Simulation summary

BiInO₂ (space group No. 194)
functional: HSE06, with a core hole and no reference
average O 1s binding energy (HSE06, core hole): 529.11 eV

Sc2SnTe4 (space group C2/m)
functional: Boltzmann equation in r2SCAN+rVV10
remark: without scattering by electrons
lattice thermal conductivity anisotropy κ_max/κ_min at 300 K (dispersion-corrected r2SCAN): 1.68
smallest principal value of the lattice thermal conductivity tensor at 300 K from r²SCAN with van der Waals interactions: 1.07 W/m-K
directionally averaged lattice thermal conductivity κL at 300 K from the r2SCAN phonon BTE: 1.38 W/m-K

ordered AgGaTe₀.₅Se₁.₅ (space group No. 5)
functional: strained cells' levels (r2SCAN, without spin-orbit coupling)
deformation potential constant for holes: 2.6 eV

CaPbTe₂ (space group No. 166)
functional: r2SCAN meta-GGA
shear elastic modulus: 25 GPa
tensile modulus: 61 GPa

CuZn2AlTe4 (space group I-42m)
functional: full matrix elements in PBEsol, on HSE06's bands
μn computed using full matrix elements: 1200 cm² V⁻¹ s⁻¹

sodium germanate (space group No. 19)
functional: G0W0 from r2SCAN
G0W0 Fermi surface complexity factor for electrons: 1
G0W0 electron effective mass along the lightest direction: 0.39 m_e
G0W0 electron effective mass along the heaviest direction: 0.41 m_e
assured electron Fermi-surface complexity factor Nv*K* at the G₀W₀ level: 1
assured G0W0 electron DOS effective mass: 0.39 m_e

InRhO₃ perovskite
functional: r2SCAN meta-GGA
ΔEf: -1.33 eV atom⁻¹

La₃ZnO (space group No. 74)
functional: r2SCAN meta-GGA
electron-phonon resistivity at 300 K along the direction of highest conductivity: 87.25 μΩ cm

NdNi₂Sb₂ (space group No. 129)
functional: r2SCAN meta-GGA
average Ni 2p3/2 screening shift: -0.03 eV

CaSb₄Te₇ (space group No. 164)
functional: HSE06+D3
ΔEf: -0.40 eV atom⁻¹

LuWN₂ (space group No. 2)
functional: r2SCAN+rVV10
shear elastic modulus: 171 GPa
tensile modulus: 425 GPa

6H-perovskite Ba₃InRu₂O₉
functional: r2SCAN meta-GGA
shear elastic modulus: 60 GPa
tensile modulus: 156 GPa

KMgP (space group No. 129)
functional: PBEsol, with HSE06's band energies
hole transport relaxation time τh: 7 fs
mobility of holes in the c direction for tetragonal, trigonal or hexagonal symmetry: 2 cm² V⁻¹ s⁻¹
hole mobility along the highest-mobility axis (full matrix elements): 17 cm² V⁻¹ s⁻¹
absolute value of the Seebeck coefficient S at p = 10¹⁸ cm⁻³ (p-type, same model): 580 μV K⁻¹
density of states effective mass m*d of holes from HSE06 bands: 2.10 m_e
electron mobility perpendicular to the c axis in a tetragonal, trigonal or hexagonal crystal: 230 cm² V⁻¹ s⁻¹

G-phase Ta₆Fe₁₆Si₇
functional: r2SCAN meta-GGA
shear elastic modulus: 98 GPa
tensile modulus: 252 GPa

Hf₄ON (space group No. 14)
functional: r2SCAN meta-GGA
ξ0 (clean limit, r2SCAN): 905 nm
defect-free London length λL with the r2SCAN functional: 73 nm
r2SCAN-calculated λ × mean-squared phonon energy: 369 meV²
Allen-Dynes logarithmic average frequency ωln calculated with the r2SCAN functional: 20.0 meV

Ta₂Se₉ (space group No. 2)
functional: perturbation theory (r2SCAN)
AMSET input high-frequency relative permittivity: 8.9